Calculated properties

crystal & case & method & remark & result \\
\hline
In-Ga-Zn oxide (amorphous, 2:3:1 metal atomic ratio) & In atom (bonded to 5 O at 2.07 to 2.23 Å) (the lower in coupling of 2 such), defect-free, melt-quenched sample 4 & LAK on r2SCAN geometries & such values missed their lab check, which had only other elements; a learned potential made the glass; the sign means little, as η is near 1 & quadrupole coupling constant C_Q of ¹¹⁵In 188 MHz \\
amorphous In-Ga-Zn oxide (In:Ga:Zn = 3:1:1) & In atom (bonded to 6 O; 3.74 Å from the defect) at an O vacancy holding one H (charge -1; as H on metal; the missing O was bonded to 4 In; nearest metals In at 2.2 Å, In at 2.3 Å, In at 2.5 Å, In at 2.6 Å and Ga at 3.5 Å) & HSE06 on r2SCAN geometries & such values missed their lab check, which had only other elements; a learned potential made the glass; it may ionize in a larger cell; metals trap two of the electrons, and in HSE06 such forms are almost never as stable as charge +1 & quadrupole coupling constant C_Q of ¹¹⁵In 174 MHz \\
a-In-Zn-O (cation ratio In:Zn = 2:1) & In atom (bonded to 5 O; 3.14 Å from the defect) at interstitial H (charge +1; as a hydroxyl; nearest metals In at 2.6 Å, In at 2.7 Å, In at 3.0 Å, In at 3.1 Å and In at 3.1 Å) & HSE06 on r2SCAN geometries & such values missed their lab check, which had only other elements; a learned potential made the glass; includes a lasting rearrangement of the glass & quadrupole coupling constant C_Q of ¹¹⁵In 405 MHz \\
a-In-Ga-O (cation ratio In:Ga = 1:1) & In atom (bonded to 6 O at 2.03 to 2.29 Å), defect-free, melt-quenched sample 8 & LAK on r2SCAN geometries & such values missed their lab check, which had only other elements; a learned potential made the glass & quadrupole coupling constant C_Q of ¹¹⁵In -226 MHz \\
a-In-Ga-O (cation ratio In:Ga = 1:2) & In atom (bonded to 6 O; 2.61 Å from the defect) at interstitial H (charge +1; as a hydroxyl; nearest metals Ga at 2.3 Å, In at 2.6 Å, In at 2.6 Å, Ga at 2.7 Å and Ga at 2.7 Å) & HSE06 on r2SCAN geometries & such values missed their lab check, which had only other elements; a learned potential made the glass; the sign means little, as η is near 1 & quadrupole coupling constant C_Q of ¹¹⁵In 218 MHz \\
a-In-Zn-O (cation ratio In:Zn = 5:1) & In atom (bonded to 6 O; to 5 O without the defect; 3.52 Å from the defect) at interstitial H (charge -1; as a hydroxyl; nearest metals Zn at 2.3 Å, Zn at 2.6 Å, In at 2.7 Å, In at 2.7 Å and In at 3.0 Å) & LAK on r2SCAN geometries & such values missed their lab check, which had only other elements; a learned potential made the glass; it may ionize in a larger cell; metals trap two of the electrons, and in HSE06 such forms are almost never as stable as charge +1; includes a lasting rearrangement of the glass & quadrupole coupling constant C_Q of ¹¹⁵In -222 MHz \\
In-Ga-Zn oxide (amorphous, 10:1:1 metal atomic ratio) & In atom (bonded to 6 O; 2.82 Å from the defect) at interstitial H (charge -1; as a hydroxyl; nearest metals In at 2.6 Å, In at 2.6 Å, In at 2.8 Å, In at 2.9 Å and Zn at 2.9 Å) & LAK on r2SCAN geometries & such values missed their lab check, which had only other elements; a learned potential made the glass; metals trap two of the electrons, and in HSE06 such forms are almost never as stable as charge +1; includes a lasting rearrangement of the glass; the sign means little, as η is near 1 & quadrupole coupling constant C_Q of ¹¹⁵In -111 MHz \\
In-Ga-Zn oxide (amorphous, 2:1:2 metal atomic ratio) & In atom (with a share of the trapped electrons; neighbours O at 2.22, 2.26, 2.32 and 2.35 Å; nearest metal Zn at 2.97 Å; 1.72 Å from the defect) at an O vacancy (charge 0; the missing O was bonded to 3 In and 1 Zn; nearest metals In at 1.7 Å, Zn at 1.8 Å, In at 2.1 Å, In at 2.6 Å and Zn at 3.5 Å) & DFT (r2SCAN) & such values missed their lab check, which had only other elements; a learned potential made the glass & quadrupole coupling constant C_Q of ¹¹⁵In -176 MHz; quadrupolar asymmetry 0.66 \\
amorphous InGaZnO4 & In atom (bonded to 6 O; 3.82 Å from the defect) at an O vacancy (charge +2; the missing O was bonded to 2 Ga and 1 Zn; nearest metals Zn at 2.1 Å, Ga at 2.4 Å, Zn at 2.9 Å, Ga at 2.9 Å and In at 3.1 Å) & HSE06 on r2SCAN geometries & such values missed their lab check, which had only other elements; a learned potential made the glass & quadrupole coupling constant C_Q of ¹¹⁵In -161 MHz \\
a-In-Ga-O (cation ratio In:Ga = 3:1) & In atom (bonded to 5 O; to 6 O without the defect; 2.60 Å from the defect) at an O vacancy holding one H (charge +1; as H on metal; the missing O was bonded to 3 In; nearest metals In at 2.2 Å, In at 2.5 Å, In at 2.6 Å, In at 2.8 Å and Ga at 3.0 Å) & LAK on r2SCAN geometries & such values missed their lab check, which had only other elements; a learned potential made the glass & quadrupole coupling constant C_Q of ¹¹⁵In 257 MHz \\
In-Ga-Zn oxide (amorphous, 1:4:1 metal atomic ratio) & In atom (bonded to 6 O; 3.98 Å from the defect) at an O vacancy holding one H (charge -1; as H on metal; the missing O was bonded to 3 Ga; nearest metals Ga at 1.5 Å, Ga at 2.1 Å, Ga at 2.4 Å, Ga at 3.7 Å and Ga at 3.8 Å) & DFT (r2SCAN) & such values missed their lab check, which had only other elements; a learned potential made the glass; metals trap two of the electrons, and in HSE06 such forms are almost never as stable as charge +1 & quadrupole coupling constant C_Q of ¹¹⁵In 227 MHz; quadrupolar asymmetry 0.32 \\
glassy In2O3 & In atom (bonded to 5 O; to 6 O without the defect; 2.66 Å from the defect) at an O vacancy (charge 0; the missing O was bonded to 4 In; nearest metals In at 1.7 Å, In at 2.0 Å, In at 2.3 Å, In at 2.7 Å and In at 3.4 Å) & HSE06 on r2SCAN geometries & such values missed their lab check, which had only other elements; a learned potential made the glass & quadrupole coupling constant C_Q of ¹¹⁵In 153 MHz \\